{"compound": "Y2Ga2Si", "space_group": "C2/m, monoclinic", "method": "r2SCAN meta-GGA", "formation energy from the elements [eV/atom]": -0.7}
{"compound": "Sr2CuIn7", "space_group": "P-4m2", "method": "r2SCAN meta-GGA", "mean net atomic charge of Sr from Bader analysis [e]": 1.40, "mean net atomic charge of Cu from Bader analysis [e]": -0.37, "mean net atomic charge of In from Bader analysis [e]": -0.35}
{"compound": "Mn2Ti3Sn(PO4)6", "space_group": "R3", "method": "HSE06 hybrid DFT", "largest sphere-integrated Mn moment magnitude [μB]": 4.37, "largest sphere-integrated Ti moment magnitude [μB]": 0.69}
{"compound": "FeCoAlSi", "space_group": "Pmmm, orthorhombic", "method": "r2SCAN meta-GGA", "bare Drude plasma energy [eV]": 3.71, "minimum unscreened plasma energy over polarizations [eV]": 3.38, "lowest bulk plasmon energy [eV]": 23.12, "solar energy absorption of an opaque layer [%]": 52, "luminous transmittance T_lum for a 10 nm thin film [%]": 29, "bandwidth of hyperbolic dispersion [eV]": 0.00}